Relaxed structures from a DFT study of these cases:
- interstitial O in Os2Al3 (I4/mmm)
- interstitial O next to a vacancy of Al in Os2Al3 (I4/mmm)
- off-center O on Al's site in Os2Al3 (I4/mmm)
- off-center O on Os's site in Os2Al3 (I4/mmm)
- O at a vacancy of Os near Os on Al's site in Os2Al3 (I4/mmm)

They can include metastable forms and reference structures, such as a clean host or a free molecule. Learned potentials proposed many of the starting structures, and made any amorphous part.

A periodic cell (Al147OOs98), relaxed in r2SCAN:
246
Lattice="0 0 -14.1799 10.8683 -10.8683 7.09 -10.8683 -10.8683 -7.09" pbc="T T T"
Al -7.777 -10.88 -18.482
Al -6.208 -12.421 -16.966
Al -6.202 -9.308 -16.966
Os -4.653 -13.974 -15.698
Os -7.758 -10.862 -15.709
Os -4.653 -10.868 -15.698
Os -4.651 -7.756 -15.692
Al -9.312 -12.421 -14.287
Al -0.076 -21.646 -14.151
Al -0.003 -18.641 -14.18
Al -3.102 -15.524 -14.182
Al -6.207 -12.421 -14.195
Al -3.103 -12.421 -14.182
Al -6.197 -9.303 -14.196
Al -3.102 -9.318 -14.182
Al -3.101 -6.204 -14.185
Al -0.003 -6.201 -14.18
Al -0.076 -3.195 -14.151
Al -3.115 -3.125 -14.16
Os -1.563 -20.165 -12.65
Os 1.554 -20.168 -12.656
Os -1.554 -17.077 -12.669
Os 1.554 -17.077 -12.673
Os -4.662 -13.97 -12.668
Os -1.554 -13.973 -12.668
Os 1.551 -13.973 -12.668
Os -4.662 -10.872 -12.668
Os -1.554 -10.869 -12.668
Os 1.551 -10.869 -12.668
Os -7.742 -10.842 -12.698
Os -7.769 -7.771 -12.663
Os -4.653 -7.758 -12.677
Os -1.554 -7.765 -12.669
Os 1.554 -7.765 -12.673
Os -4.661 -4.661 -12.665
Os -1.563 -4.676 -12.65
Os 1.554 -4.674 -12.656
Os 1.48 -1.553 -12.698
Os -1.531 -1.553 -12.639
Al -0.008 -21.696 -11.372
Al 0 -18.618 -11.395
Al 3.109 -18.617 -11.394
Al -6.187 -15.546 -11.411
Al -3.108 -15.522 -11.408
Al -0.001 -15.525 -11.406
Al 3.104 -15.523 -11.406
Al -6.232 -12.421 -11.41
Al -3.105 -12.421 -11.406
Al -0.002 -12.421 -11.404
Al 3.103 -12.421 -11.406
Al -9.336 -9.349 -11.415
Al -6.187 -9.295 -11.411
Al -3.108 -9.319 -11.408
Al -0.001 -9.317 -11.406
Al 3.104 -9.318 -11.406
Al -6.217 -6.217 -11.406
Al -3.114 -6.221 -11.403
Al 0 -6.224 -11.395
Al 3.109 -6.225 -11.394
Al -0.008 -3.146 -11.372
Al 3.092 -3.093 -11.392
Al 1.563 -20.168 -9.874
Al -1.557 -17.071 -9.865
Al 1.553 -17.07 -9.864
Al 4.661 -17.07 -9.864
Al -4.661 -13.966 -9.869
Al -1.556 -13.973 -9.865
Al 1.551 -13.972 -9.867
Al 4.657 -13.971 -9.867
Al -4.661 -10.875 -9.869
Al -1.556 -10.869 -9.865
Al 1.551 -10.87 -9.867
Al 4.657 -10.871 -9.867
Al -7.725 -10.824 -9.857
Al -7.771 -7.775 -9.873
Al -4.646 -7.752 -9.871
Al -1.557 -7.771 -9.865
Al 1.553 -7.772 -9.864
Al 4.661 -7.772 -9.864
Al -1.57 -4.677 -9.871
Al 1.563 -4.673 -9.874
Al 4.667 -4.665 -9.876
Al 1.546 -1.553 -9.884
Os -0.006 -21.725 -8.637
Os -0.001 -18.623 -8.606
Os 3.11 -18.622 -8.605
Os -3.109 -15.524 -8.602
Os -0.001 -15.523 -8.602
Os 3.105 -15.522 -8.602
Os 6.211 -15.522 -8.606
Os -6.244 -12.421 -8.617
Os -3.113 -12.421 -8.599
Os -0.004 -12.421 -8.604
Os 3.104 -12.421 -8.602
Os 6.208 -12.421 -8.603
Os -9.307 -9.361 -8.601
Os -6.183 -9.29 -8.607
Os -3.109 -9.318 -8.602
Os -0.001 -9.318 -8.602
Os 3.105 -9.32 -8.602
Os 6.211 -9.319 -8.606
Os -6.214 -6.216 -8.605
Os -3.111 -6.216 -8.6
Os -0.001 -6.218 -8.606
Os 3.11 -6.22 -8.605
Os 6.217 -6.218 -8.602
Os -0.006 -3.117 -8.637
Os 3.11 -3.111 -8.619
Os -9.125 -12.421 -8.138
Al 1.557 -20.17 -7.111
Al -1.552 -17.076 -7.088
Al 1.552 -17.079 -7.089
Al 4.654 -17.076 -7.089
Al -4.658 -13.978 -7.088
Al -1.551 -13.975 -7.089
Al 1.551 -13.972 -7.089
Al 4.655 -13.975 -7.09
Al -4.658 -10.864 -7.088
Al -1.551 -10.867 -7.089
Al 1.551 -10.87 -7.089
Al 4.655 -10.867 -7.09
Al 7.754 -10.849 -7.07
Al -7.755 -7.767 -7.085
Al -4.652 -7.758 -7.081
Al -1.552 -7.765 -7.088
Al 1.552 -7.763 -7.089
Al 4.654 -7.766 -7.089
Al 7.768 -7.77 -7.095
Al -1.573 -4.677 -7.11
Al 1.557 -4.672 -7.111
Al 4.671 -4.671 -7.106
Al -7.64 -10.722 -7.033
Os -0.043 -3.128 -5.668
Os 0 -18.639 -5.577
Os -3.102 -15.53 -5.572
Os 0.001 -15.529 -5.577
Os 3.103 -15.529 -5.576
Os -6.203 -12.421 -5.573
Os -3.103 -12.421 -5.579
Os -0.001 -12.421 -5.575
Os 3.102 -12.421 -5.577
Os 6.21 -12.421 -5.582
Os -3.102 -9.312 -5.572
Os 0.001 -9.313 -5.577
Os 3.103 -9.313 -5.576
Os 6.207 -9.312 -5.575
Os -6.208 -6.208 -5.575
Os -3.105 -6.207 -5.578
Os 0 -6.203 -5.577
Os 3.1 -6.202 -5.573
Os 6.216 -6.216 -5.587
Os 3.126 -3.131 -5.608
Os -6.187 -15.544 -5.543
Os -6.187 -9.298 -5.543
Al 1.553 -1.553 -4.654
Al -1.548 -17.085 -4.313
Al 1.55 -17.084 -4.315
Al -4.645 -13.971 -4.304
Al -1.55 -13.976 -4.313
Al 1.551 -13.975 -4.313
Al 4.654 -13.974 -4.315
Al 7.758 -13.973 -4.307
Al -4.645 -10.871 -4.304
Al -1.55 -10.866 -4.313
Al 1.551 -10.867 -4.313
Al 4.654 -10.868 -4.315
Al 7.758 -10.869 -4.307
Al -1.548 -7.756 -4.313
Al 1.55 -7.758 -4.315
Al 4.651 -7.757 -4.316
Al 7.755 -7.753 -4.313
Al -4.641 -7.746 -4.3
Al -1.552 -4.649 -4.316
Al 1.533 -4.625 -4.325
O 1.094 -1.553 -2.983
Al 0.006 -18.645 -2.779
Al -3.098 -15.531 -2.774
Al 0.002 -15.532 -2.775
Al 3.103 -15.532 -2.777
Al 6.201 -15.531 -2.78
Al -3.095 -12.421 -2.774
Al 0.001 -12.421 -2.777
Al 3.101 -12.421 -2.778
Al 6.202 -12.421 -2.781
Al 9.311 -12.421 -2.793
Al -3.098 -9.311 -2.774
Al 0.002 -9.31 -2.775
Al 3.103 -9.31 -2.777
Al 6.201 -9.311 -2.78
Al 9.299 -9.297 -2.781
Al -3.103 -6.205 -2.78
Al 0.006 -6.197 -2.779
Al 3.097 -6.199 -2.783
Al 6.222 -6.222 -2.781
Al -0.01 -3.057 -2.752
Al 3.144 -3.149 -2.767
Al -0.01 -0.049 -2.752
Os -1.548 -17.087 -1.515
Os 1.552 -17.095 -1.511
Os -1.549 -13.976 -1.513
Os 1.552 -13.978 -1.515
Os 4.653 -13.974 -1.516
Os 7.754 -13.977 -1.524
Os -1.549 -10.866 -1.513
Os 1.552 -10.864 -1.515
Os 4.653 -10.868 -1.516
Os 7.754 -10.865 -1.524
Os -1.548 -7.755 -1.515
Os 4.654 -7.758 -1.515
Os 7.757 -7.758 -1.51
Os 1.552 -7.747 -1.511
Os -1.557 -4.652 -1.523
Os 4.686 -4.684 -1.517
Os 1.561 -4.613 -1.511
Al 0 -15.526 -0.001
Al 3.105 -15.525 -0.002
Al 6.202 -15.527 -0.005
Al 0.002 -12.421 0
Al 3.1 -12.421 -0.002
Al 6.205 -12.421 -0.006
Al 9.284 -12.421 -0.041
Al 0 -9.316 -0.001
Al 3.105 -9.317 -0.002
Al 6.202 -9.315 -0.005
Al 9.295 -9.297 -0.02
Al 3.114 -6.206 0.005
Al 6.216 -6.216 0.009
Al 3.229 -3.252 0.057
Os 10.826 -10.845 1.421
Os 4.655 -13.972 1.51
Os 7.753 -13.977 1.501
Os 4.655 -10.869 1.51
Os 7.753 -10.864 1.501
Os 4.661 -7.765 1.515
Os 7.763 -7.766 1.512
Al 9.299 -12.421 2.716
Al 6.21 -15.522 2.776
Al 6.208 -12.421 2.772
Al 6.21 -9.32 2.776
Al 9.316 -9.325 2.774
Al 6.227 -6.228 2.79
Al 7.765 -13.965 4.314
Al 7.765 -10.877 4.314
Al 7.766 -7.768 4.31
Os 9.311 -9.321 5.566
Os 9.284 -12.421 5.659

A periodic cell (Al147OOs98, net moment 1.2 μB), relaxed in r2SCAN:
246
Lattice="0 0 -14.1799 10.8683 -10.8683 7.09 -10.8683 -10.8683 -7.09" pbc="T T T"
Os -9.283 -12.439 -19.818
Os -9.279 -9.302 -19.817
Al -7.76 -13.973 -18.498
Al -7.736 -10.869 -18.533
Al -7.761 -7.767 -18.499
O -10.528 -10.877 -17.054
Al -9.321 -12.38 -16.978
Al -6.188 -12.424 -16.98
Al -9.3 -9.352 -16.975
Al -6.189 -9.312 -16.973
Al -6.215 -6.222 -16.955
Os -7.764 -13.969 -15.712
Os -4.662 -13.974 -15.702
Os -7.721 -10.899 -15.652
Os -4.651 -10.864 -15.702
Os -7.757 -7.786 -15.705
Os -4.652 -7.765 -15.692
Os -4.669 -4.669 -15.69
Al -3.1 -15.519 -14.18
Al -0.001 -15.522 -14.179
Os -9.314 -12.38 -14.244
Al -6.171 -12.44 -14.168
Al -3.1 -12.421 -14.181
Al -6.195 -9.308 -14.173
Al -3.102 -9.323 -14.182
Al -6.222 -6.223 -14.185
Al -3.098 -6.213 -14.183
Al -3.12 -3.12 -14.198
Al -9.231 -9.251 -14.129
Os -1.575 -20.152 -12.689
Os -1.547 -17.083 -12.666
Os 1.552 -17.084 -12.67
Os -4.659 -13.978 -12.662
Os -1.554 -13.977 -12.664
Os 1.551 -13.977 -12.667
Os -7.764 -10.865 -12.654
Os -4.662 -10.866 -12.665
Os -1.553 -10.869 -12.667
Os 1.553 -10.871 -12.672
Os -4.653 -7.761 -12.671
Os -1.552 -7.768 -12.671
Os 1.552 -7.764 -12.671
Os -4.671 -4.672 -12.681
Os -1.551 -4.661 -12.673
Os 1.554 -4.658 -12.673
Os -1.569 -1.587 -12.69
Os -7.751 -7.756 -12.647
Al 0.024 -18.655 -11.421
Al -3.099 -15.534 -11.404
Al 0.003 -15.532 -11.402
Al 3.099 -15.536 -11.4
Al -6.202 -12.424 -11.395
Al -3.103 -12.421 -11.405
Al 0.002 -12.422 -11.405
Al 3.102 -12.423 -11.403
Al -6.191 -9.302 -11.389
Al -3.102 -9.316 -11.406
Al 0.003 -9.317 -11.405
Al 3.102 -9.316 -11.405
Al -6.204 -6.208 -11.399
Al -3.104 -6.213 -11.413
Al -0.002 -6.215 -11.413
Al 3.105 -6.212 -11.412
Al -3.146 -3.146 -11.434
Al 0.02 -3.1 -11.423
Al -1.64 -20.07 -9.92
Al -1.539 -17.092 -9.867
Al 1.541 -17.099 -9.858
Al -4.648 -13.979 -9.868
Al -1.549 -13.977 -9.868
Al 1.55 -13.979 -9.865
Al 4.649 -13.979 -9.863
Al -7.751 -10.86 -9.884
Al -4.648 -10.867 -9.867
Al -1.548 -10.87 -9.869
Al 1.552 -10.869 -9.865
Al 4.646 -10.869 -9.861
Al -4.646 -7.758 -9.864
Al -1.552 -7.763 -9.87
Al 1.55 -7.759 -9.868
Al 4.652 -7.76 -9.864
Al -4.671 -4.676 -9.865
Al -1.557 -4.665 -9.885
Al 1.551 -4.665 -9.885
Al 4.662 -4.66 -9.881
Al -1.624 -1.671 -9.917
Os -0.005 -18.71 -8.581
Os -3.1 -15.53 -8.606
Os -0.001 -15.539 -8.597
Os 3.097 -15.541 -8.603
Os -6.208 -12.422 -8.619
Os -3.101 -12.421 -8.606
Os 0.002 -12.424 -8.602
Os 3.099 -12.424 -8.6
Os 6.201 -12.422 -8.601
Os -6.203 -9.311 -8.612
Os -3.099 -9.317 -8.604
Os 0.001 -9.311 -8.606
Os 3.101 -9.31 -8.603
Os 6.2 -9.314 -8.6
Os -6.209 -6.21 -8.6
Os -3.104 -6.213 -8.602
Os -0.006 -6.199 -8.613
Os 3.104 -6.199 -8.611
Os 6.201 -6.2 -8.598
Os -3.123 -3.141 -8.6
Os 0.016 -3.078 -8.592
Al -1.559 -17.077 -7.081
Al 1.562 -17.088 -7.083
Al -4.649 -13.974 -7.097
Al -1.556 -13.973 -7.091
Al 1.559 -13.978 -7.087
Al 4.653 -13.974 -7.091
Al -7.742 -10.87 -7.122
Al -4.652 -10.869 -7.098
Al -1.546 -10.868 -7.093
Al 1.556 -10.864 -7.09
Al 4.651 -10.867 -7.088
Al 7.764 -10.87 -7.102
Al -7.751 -7.751 -7.107
Al -4.651 -7.764 -7.094
Al -1.546 -7.763 -7.092
Al 1.553 -7.76 -7.091
Al 4.65 -7.765 -7.09
Al 7.746 -7.746 -7.104
Al -4.671 -4.67 -7.082
Al -1.555 -4.666 -7.085
Al 1.56 -4.681 -7.083
Al 4.641 -4.639 -7.099
Al -1.692 -20.025 -6.996
Al -1.667 -1.7 -7.017
Os -0.006 -18.629 -5.569
Os -3.105 -15.525 -5.576
Os 0 -15.527 -5.581
Os 3.108 -15.529 -5.574
Os -6.2 -12.426 -5.588
Os -3.097 -12.42 -5.583
Os 0.006 -12.42 -5.583
Os 3.11 -12.42 -5.576
Os 6.217 -12.416 -5.578
Os -6.198 -9.311 -5.589
Os -3.097 -9.316 -5.583
Os 0.005 -9.313 -5.578
Os 3.111 -9.311 -5.573
Os 6.217 -9.322 -5.576
Os -6.213 -6.215 -5.578
Os -3.108 -6.215 -5.577
Os -0.003 -6.207 -5.575
Os 3.11 -6.205 -5.573
Os 6.194 -6.193 -5.592
Os 0 -3.102 -5.576
Os 3.077 -3.079 -5.596
Os -3.133 -3.133 -5.544
Al 10.86 -10.864 -4.6
Al 1.549 -20.17 -4.294
Al -1.55 -17.067 -4.301
Al 1.55 -17.07 -4.306
Al -4.649 -13.975 -4.325
Al -1.548 -13.97 -4.316
Al 1.555 -13.973 -4.315
Al 4.666 -13.969 -4.314
Al -4.646 -10.866 -4.327
Al -1.545 -10.869 -4.317
Al 1.558 -10.869 -4.315
Al 4.665 -10.869 -4.31
Al 7.797 -10.873 -4.322
Al -4.651 -7.763 -4.321
Al -1.551 -7.766 -4.316
Al 1.555 -7.762 -4.315
Al 4.668 -7.768 -4.314
Al 7.717 -7.717 -4.34
Al -4.678 -4.682 -4.297
Al -1.56 -4.673 -4.3
Al 1.552 -4.665 -4.307
Al 4.652 -4.651 -4.314
Al 1.545 -1.549 -4.299
Al -0.005 -18.618 -2.779
Al 3.111 -18.62 -2.78
Al -3.105 -15.521 -2.775
Al 0.002 -15.517 -2.773
Al 3.11 -15.519 -2.774
Al -3.101 -12.418 -2.78
Al 0.006 -12.419 -2.776
Al 3.112 -12.421 -2.775
Al 6.232 -12.411 -2.771
Al -3.1 -9.318 -2.78
Al 0.007 -9.318 -2.779
Al 3.112 -9.317 -2.776
Al 6.231 -9.33 -2.772
Al -3.107 -6.22 -2.773
Al -0.001 -6.219 -2.776
Al 3.112 -6.217 -2.777
Al 6.191 -6.19 -2.776
Al -0.009 -3.117 -2.789
Al 3.107 -3.109 -2.785
Os 1.553 -20.18 -1.543
Os -1.555 -17.07 -1.512
Os 1.553 -17.072 -1.514
Os -1.555 -13.97 -1.514
Os 1.555 -13.97 -1.51
Os 4.669 -13.969 -1.512
Os -1.547 -10.868 -1.516
Os 1.563 -10.869 -1.511
Os 4.683 -10.869 -1.508
Os 7.893 -10.876 -1.507
Os -1.551 -7.77 -1.514
Os 1.555 -7.765 -1.514
Os 4.665 -7.768 -1.514
Os 7.733 -7.733 -1.507
Os -1.556 -4.665 -1.518
Os 1.553 -4.659 -1.525
Os 4.655 -4.654 -1.514
Os 1.548 -1.549 -1.55
Al 10.652 -10.809 -1.171
Al 0.001 -18.625 -0.017
Al 3.108 -15.523 0.001
Al -0.001 -12.422 0
Al 3.11 -12.428 0.003
Al 6.216 -12.427 0.01
Al 0.003 -9.318 -0.002
Al 3.108 -9.311 0
Al 6.213 -9.315 0.008
Al 0.001 -6.214 -0.005
Al 3.106 -6.215 -0.005
Al 6.196 -6.195 0.005
Al 0.001 -3.114 -0.022
Al 3.114 -3.114 -0.02
Os 4.657 -13.98 1.522
Os 4.657 -10.869 1.51
Os 7.763 -10.864 1.517
Os 10.858 -10.867 1.473
Os 4.657 -7.762 1.515
Os 4.657 -4.655 1.506
Os 7.725 -7.728 1.551
Al 6.199 -12.416 2.787
Al 9.295 -12.428 2.797
Al 6.197 -9.322 2.788
Al 9.292 -9.294 2.803
Al 6.188 -6.187 2.789
Al 7.743 -13.988 4.312
Al 7.75 -10.866 4.314
Al 10.847 -10.854 4.304
Al 7.741 -7.744 4.314
Os 9.307 -12.426 5.558
Os 9.301 -9.303 5.566
Al 10.861 -10.866 7.005

A periodic cell (Al146OOs98), relaxed in r2SCAN:
245
Lattice="0 0 -14.1799 10.8683 -10.8683 7.09 -10.8683 -10.8683 -7.09" pbc="T T T"
Os -9.316 -9.333 -19.75
Al -7.78 -10.892 -18.5
Al -6.214 -12.425 -16.957
Al -9.317 -9.33 -16.973
Al -6.219 -9.321 -16.958
Al -6.215 -6.216 -16.957
Os -4.653 -17.077 -15.701
Os -4.662 -13.971 -15.691
Os -7.769 -10.874 -15.696
Os -4.663 -10.869 -15.694
Os -7.769 -7.769 -15.695
Os -4.663 -7.767 -15.692
Os -4.658 -4.661 -15.698
Al -3.117 -18.602 -14.18
Al -3.113 -15.519 -14.18
Al -6.215 -12.42 -14.18
Al -3.105 -12.417 -14.18
Al -6.217 -9.321 -14.18
Al -3.108 -9.321 -14.18
Al -6.211 -6.213 -14.18
Al -3.109 -6.214 -14.18
Al -3.123 -3.133 -14.18
Os -4.653 -17.077 -12.658
Os -1.565 -17.054 -12.653
Os 1.565 -17.054 -12.653
Os -4.662 -13.971 -12.668
Os -1.556 -13.969 -12.663
Os 1.556 -13.969 -12.663
Os -7.769 -10.874 -12.664
Os -4.663 -10.869 -12.666
Os -1.555 -10.868 -12.664
Os 1.555 -10.868 -12.664
Os -7.769 -7.769 -12.665
Os -4.663 -7.767 -12.668
Os -1.554 -7.768 -12.669
Os 1.554 -7.768 -12.669
Os -4.658 -4.661 -12.662
Os -1.554 -4.674 -12.664
Os 1.554 -4.674 -12.664
Os -1.549 -1.573 -12.698
Os 1.549 -1.573 -12.698
Al -3.085 -18.636 -11.4
Al 0 -18.583 -11.373
Al 3.085 -18.636 -11.4
Al -3.118 -15.509 -11.393
Al 0 -15.514 -11.389
Al 3.118 -15.509 -11.393
Al -6.214 -12.425 -11.402
Al -3.109 -12.418 -11.403
Al 0 -12.418 -11.401
Al 3.109 -12.418 -11.403
Al -9.317 -9.33 -11.387
Al -6.219 -9.321 -11.402
Al -3.11 -9.316 -11.403
Al 0 -9.316 -11.403
Al 3.11 -9.316 -11.403
Al -6.215 -6.216 -11.403
Al -3.109 -6.219 -11.401
Al 0 -6.22 -11.401
Al 3.109 -6.219 -11.401
Al -3.091 -3.097 -11.417
Al 0 -3.117 -11.412
Al 3.091 -3.097 -11.417
Al 0 -0.069 -11.438
Al -1.564 -17.064 -9.859
Al 1.564 -17.064 -9.859
Al -4.66 -13.971 -9.864
Al -1.555 -13.967 -9.86
Al 1.555 -13.967 -9.86
Al 4.66 -13.971 -9.864
Al -7.78 -10.892 -9.86
Al -4.663 -10.867 -9.866
Al -1.555 -10.866 -9.865
Al 1.555 -10.866 -9.865
Al 4.663 -10.867 -9.866
Al -4.666 -7.767 -9.866
Al -1.555 -7.767 -9.864
Al 1.555 -7.767 -9.864
Al 4.666 -7.767 -9.866
Al -4.654 -4.655 -9.872
Al -1.555 -4.663 -9.869
Al 1.555 -4.663 -9.869
Al 4.654 -4.655 -9.872
Al -1.553 -1.568 -9.863
Al 1.553 -1.568 -9.863
Os 0 -18.636 -8.622
Os -3.11 -15.523 -8.598
Os 0 -15.522 -8.6
Os 3.11 -15.523 -8.598
Os -6.203 -12.424 -8.602
Os -3.108 -12.418 -8.6
Os 0 -12.416 -8.602
Os 3.108 -12.418 -8.6
Os 6.203 -12.424 -8.602
Os -9.316 -9.333 -8.61
Os -6.232 -9.318 -8.611
Os -3.117 -9.316 -8.602
Os 0 -9.315 -8.598
Os 3.117 -9.316 -8.602
Os 6.232 -9.318 -8.611
Os -3.111 -6.214 -8.604
Os 0 -6.214 -8.602
Os 3.111 -6.214 -8.604
Os -3.104 -3.11 -8.6
Os 0 -3.114 -8.6
Os 3.104 -3.11 -8.6
Os 0 -0.007 -8.613
Al -1.544 -20.188 -7.09
Al 1.544 -20.188 -7.09
Al -1.549 -17.083 -7.09
Al 1.549 -17.083 -7.09
Al -4.662 -13.977 -7.09
Al -1.553 -13.97 -7.09
Al 1.553 -13.97 -7.09
Al 4.662 -13.977 -7.09
Al -7.761 -10.899 -7.09
Al -4.666 -10.861 -7.09
Al -1.556 -10.866 -7.09
Al 1.556 -10.866 -7.09
Al 4.666 -10.861 -7.09
Al 7.761 -10.899 -7.09
Al -4.668 -7.766 -7.09
Al -1.558 -7.764 -7.09
Al 1.558 -7.764 -7.09
Al 4.668 -7.766 -7.09
Al -4.661 -4.664 -7.09
Al -1.555 -4.664 -7.09
Al 1.555 -4.664 -7.09
Al 4.661 -4.664 -7.09
Al -1.548 -1.557 -7.09
Al 1.548 -1.557 -7.09
Os 0 -18.636 -5.558
Os -3.11 -15.523 -5.582
Os 0 -15.522 -5.58
Os 3.11 -15.523 -5.582
Os -6.203 -12.424 -5.578
Os -3.108 -12.418 -5.58
Os 0 -12.416 -5.578
Os 3.108 -12.418 -5.58
Os 6.203 -12.424 -5.578
Os -6.232 -9.318 -5.569
Os -3.117 -9.316 -5.578
Os 0 -9.315 -5.582
Os 3.117 -9.316 -5.578
Os 6.232 -9.318 -5.569
Os 9.316 -9.333 -5.57
Os -3.111 -6.214 -5.576
Os 0 -6.214 -5.578
Os 3.111 -6.214 -5.576
Os -3.104 -3.11 -5.58
Os 0 -3.114 -5.579
Os 3.104 -3.11 -5.58
Os 0 -0.007 -5.567
Al -1.564 -17.064 -4.321
Al 1.564 -17.064 -4.321
Al -4.66 -13.971 -4.316
Al -1.555 -13.967 -4.32
Al 1.555 -13.967 -4.32
Al 4.66 -13.971 -4.316
Al -4.663 -10.867 -4.314
Al -1.555 -10.866 -4.315
Al 1.555 -10.866 -4.315
Al 4.663 -10.867 -4.314
Al 7.78 -10.892 -4.32
Al -4.666 -7.767 -4.314
Al -1.555 -7.767 -4.316
Al 1.555 -7.767 -4.316
Al 4.666 -7.767 -4.314
Al -4.654 -4.655 -4.307
Al -1.555 -4.663 -4.31
Al 1.555 -4.663 -4.31
Al 4.654 -4.655 -4.307
Al -1.553 -1.568 -4.317
Al 1.553 -1.568 -4.317
Al -3.085 -18.636 -2.78
Al 0 -18.583 -2.807
Al 3.085 -18.636 -2.78
Al -3.118 -15.509 -2.787
Al 0 -15.514 -2.791
Al 3.118 -15.509 -2.787
Al -3.109 -12.418 -2.777
Al 0 -12.418 -2.779
Al 3.109 -12.418 -2.777
Al 6.214 -12.425 -2.778
Al -3.11 -9.316 -2.777
Al 0 -9.316 -2.776
Al 3.11 -9.316 -2.777
Al 6.219 -9.321 -2.778
Al 9.317 -9.33 -2.793
Al -3.109 -6.219 -2.778
Al 0 -6.22 -2.779
Al 3.109 -6.219 -2.778
Al 6.215 -6.216 -2.777
Al -3.091 -3.097 -2.763
Al 0 -3.117 -2.768
Al 3.091 -3.097 -2.763
Al 0 -0.069 -2.742
Os -1.565 -17.054 -1.527
Os 1.565 -17.054 -1.527
Os 4.653 -17.077 -1.522
Os -1.556 -13.969 -1.516
Os 1.556 -13.969 -1.516
Os 4.662 -13.971 -1.512
Os -1.555 -10.868 -1.516
Os 1.555 -10.868 -1.516
Os 4.663 -10.869 -1.514
Os 7.769 -10.874 -1.516
Os -1.554 -7.768 -1.511
Os 1.554 -7.768 -1.511
Os 4.663 -7.767 -1.512
Os 7.769 -7.769 -1.515
Os -1.554 -4.674 -1.516
Os 1.554 -4.674 -1.516
Os 4.658 -4.661 -1.518
Os -1.549 -1.573 -1.482
Os 1.549 -1.573 -1.482
O 0 -20.138 0
Al 3.117 -18.602 0
Al 0 -18.314 0
Al 0 -15.493 0
Al 3.113 -15.519 0
Al 0 -12.416 0
Al 3.105 -12.417 0
Al 6.215 -12.42 0
Al 0 -9.323 0
Al 3.108 -9.321 0
Al 6.217 -9.321 0
Al 0 -6.213 0
Al 3.109 -6.214 0
Al 6.211 -6.213 0
Al 0 -3.128 0
Al 3.123 -3.133 0
Os 4.653 -17.077 1.522
Os 4.662 -13.971 1.512
Os 4.663 -10.869 1.514
Os 7.769 -10.874 1.516
Os 4.663 -7.767 1.512
Os 7.769 -7.769 1.515
Os 4.658 -4.661 1.518
Al 6.214 -12.425 2.778
Al 6.219 -9.321 2.778
Al 9.317 -9.33 2.793
Al 6.215 -6.216 2.777
Al 7.78 -10.892 4.32
Os 9.316 -9.333 5.57
